[r2SCAN meta-GGA] (10-12)-oriented BaNaP surface (P63/mmc) (remark: perhaps lowered by a distortion): surface energy γ = 0.56 J/m^2
[r2SCAN meta-GGA] BiTaO4 (P-1), (001) surface: surface energy γ = 0.74 J/m^2
[r2SCAN meta-GGA] (5-1-43)-oriented Fe6Mn2Ta surface (R-3): surface energy γ = 2.38 J/m^2
[r2SCAN+rVV10] Mg2CdTe3 (Cc), (010) surface: surface energy γ = 0.42 J/m^2
[r2SCAN meta-GGA] Os2TaAl (P-3m1), (0001) surface: surface energy γ = 3.07 J/m^2
[r2SCAN meta-GGA] (120)-oriented Zr4YO9 surface (P1) (remark: may be polar): surface energy γ = 1.02 J/m^2
[r2SCAN+U] Al2V3SiO8 (Amm2), (100) surface (remark: may be polar): surface energy γ = 2.01 J/m^2
[r2SCAN meta-GGA] (10-13)-oriented Mn3NbTa2 surface (P-3m1), NSP calculation: surface energy γ = 3.38 J/m^2
[r2SCAN meta-GGA] (103)-oriented Cd4Pb2SrBaO8 surface (I4/mmm) (remark: perhaps lowered by a distortion): surface energy γ = 0.19 J/m^2
[r2SCAN meta-GGA] (321)-oriented V5Si3 surface (I4/mcm): surface energy γ = 2.66 J/m^2
[r2SCAN meta-GGA] Be7B2C3 (P63mc), (20-21) surface (remark: may be polar): surface energy γ = 1.90 J/m^2
[r2SCAN+rVV10] Zn11P6S2 (I-43m), (100) surface: surface energy γ = 0.98 J/m^2
[r2SCAN meta-GGA] Y2CuTe4 (Fd-3m), (100) surface: surface energy γ = 0.40 J/m^2
[r2SCAN meta-GGA] VCrMn4Co6B6 (Amm2), (101) surface: surface energy γ = 2.76 J/m^2
[r2SCAN meta-GGA] (01-12)-oriented CrInF6 surface (R-3): surface energy γ = 0.79 J/m^2
[DFT (PBEsol)] NbN (P-62m), (11-22) surface: surface energy γ = 2.66 J/m^2